DFT results

cubic Y2O3 (Ia-3), N on O's site, net spin 1 μB at charge +4 and 2 μB at charge +3, in a metastable form at charge +3 | HISS (remark: it has rearranged away from the named sites; one charge is never the lowest (negative U); a lower electronic state was found; such values missed their lab check) | emission bandwidth at 0 K for electron capture by a center of charge +4 0.50 eV
AlN, P on the Al site, spin magnetic moments of 0 and 1 μB in charge states 0 and -1, respectively | DD-r2SCAN (remark: one charge is never the lowest (negative U); such values missed their lab check) | luminescence band width at 0 K for capture of a hole by the defect with charge -1 0.58 eV
wurtzite ZnO (P63mc), Co on Zn's site, net spin 4 μB at charge +1 and 3 μB at charge 0 | DD-r2SCAN (remark: such values missed their lab check) | emission bandwidth at 0 K for electron capture by a center of charge +1 0.57 eV
α-Al$_2$O$_3$ (R-3c, #167), Mo in an interstitial position, spin magnetic moments of 2 and 3 μB in charge states +4 and +3, respectively | HISS (remark: the same atoms are lower as another defect; an unsure charge correction; such values missed their lab check) | emission bandwidth at 0 K for electron capture by a center of charge +4 0.80 eV
rutile TiO$_2$, Os on the Ti site, spin magnetic moments of 1 and 0 μB in charge states -1 and -2, respectively | DD-r2SCAN (remark: the spin is unsure; depends on the cell's size; the host also self-traps holes; such values missed their lab check) | luminescence band width at 0 K for capture of a hole by the defect with charge -2 0.39 eV
C (Fd-3m, #227), S-vacancy complex (Va$_{C}$–S$_{C}$), spin magnetic moments of 1 and 0 μB in charge states -1 and -2, respectively | HISS (remark: such values missed their lab check) | emission bandwidth at 0 K for electron capture by a center of charge -1 0.24 eV | luminescence band width at 0 K for capture of a hole by the defect with charge -2 0.29 eV
m-HfO$_2$, vacancy–N complex (Va$_{O}$–N$_{O}$), at O sites with 3 Hf neighbors (average 2.08 Å) and 3 Hf neighbors (average 2.08 Å), spin moment 0 μB in the +3 charge state and 1 μB in the +2 charge state, with the +2 charge state in a metastable structure | HISS (remark: one charge is never the lowest (negative U); such values missed their lab check) | emission bandwidth at 0 K for electron capture by a center of charge +3 0.51 eV
bixbyite In$_2$O$_3$ (Ia-3, #206), vacancy–Ti complex (Va$_{In}$–Ti$_{In}$), at In sites with 6 O neighbors (average 2.18 Å) and 6 O neighbors (average 2.19 Å), spin moment 2 μB in the +2 charge state and 1 μB in the +1 charge state | DD-r2SCAN (remark: the same atoms are lower as another defect; such values missed their lab check) | emission bandwidth at 0 K for electron capture by a center of charge +2 0.49 eV
wurtzite GaN (P63mc), Fe on Ga's site next to a vacancy of Ga, net spin 6 μB at charge -2 and 5 μB at charge -3, in a metastable form at charge -3 | DD-r2SCAN (remark: the spin is unsure; such values missed their lab check) | luminescence band width at 0 K for capture of a hole by the defect with charge -3 0.39 eV
hexagonal La2O3 (P-3m1), Ge on La's site, net spin 1 μB at charge -2 and 0 μB at charge -3 | HSE (remark: one charge is never the lowest (negative U); it has rearranged away from the named sites; the host also self-traps holes; such values missed their lab check) | luminescence band width at 0 K for capture of a hole by the defect with charge -3 0.41 eV
ordered Hf$_{0.5}$Zr$_{0.5}$O$_2$ (Pc, #7), H–W complex (H$_{i}$–W$_{Hf}$), μ$_{tot}$(q = +2) = 1 μB, μ$_{tot}$(q = +1) = 2 μB, q = +1 in a metastable atomic configuration | DD-r2SCAN (remark: the pair isn't bound at some charges; the host also self-traps holes; such values missed their lab check) | luminescence band width at 0 K for capture of a hole by the defect with charge +1 0.55 eV
InGaZnO$_4$ (P2/m, #10), vacancy–Ga complex (Va$_{In}$–Ga$_{Zn}$), cation-ordered structure, In site coordinated by 6 O, average distance 2.19 Å, total magnetic moment 1 μB for q = -1 and 0 μB for q = -2 | HISS (remark: such values missed their lab check) | emission bandwidth at 0 K for electron capture by a center of charge -1 0.53 eV